Calculated properties

MgCaLi₂Br₄Cl₂ [P1, no. 1], -2% uniaxial deformation along [010] by PBEsol => wavenumber of the lowest-lying optical phonon at the Brillouin zone centre (negative if imaginary) 53.34 cm^-1, mean high-frequency relative permittivity 3.352, orientationally averaged refractive index in the long-wavelength limit 1.831
AlZr₂ [I4/mcm, no. 140] by MACE-MPA-0 (machine-learned potential) => wavenumber of the lowest-lying optical phonon at the Brillouin zone centre (negative if imaginary) 48.40 cm^-1
Al₄P₃As [R3̄m, no. 166] by PET-OMAD-S (machine-learned potential) => wavenumber of the lowest-lying optical phonon at the Brillouin zone centre (negative if imaginary) 86.78 cm^-1
CuBa₂O₃ [Immm, no. 71] by HSE06 => wavenumber of the lowest-lying optical phonon at the Brillouin zone centre (negative if imaginary) 88.26 cm^-1
Hg₃NCl₃ [Pm, no. 6] by r2SCAN => wavenumber of the lowest-lying optical phonon at the Brillouin zone centre (negative if imaginary) 19.63 cm^-1
Y₄Sb₂S₃ [P3̄m1, no. 164] by HSE06+D3(BJ) => wavenumber of the lowest-lying optical phonon at the Brillouin zone centre (negative if imaginary) 40.97 cm^-1
MoP [P-6m2], +4.5% shear strain between [0001] and [11-20] by r2SCAN => wavenumber of the lowest-lying optical phonon at the Brillouin zone centre (negative if imaginary) 362.7 cm^-1, electron-phonon coupling constant λ 0.288, electronic mean free path ℓ at 300 K 10.24 nm
SnCu₂Au₂Sb [I4mm, no. 107] by PBEsol => wavenumber of the lowest-lying optical phonon at the Brillouin zone centre (negative if imaginary) 26.61 cm^-1